Formula	Symmetry	Theory	Remark	E_mix (ref. YSc2In2N5 and YSc2Al2N5, both Cm) [meV/atom]
YSc2AlInN5	Cm	PET-OMAD-S+D3(BJ) (machine-learned potential)	doubtful: the cell and its end members may not have kept one structure	16.42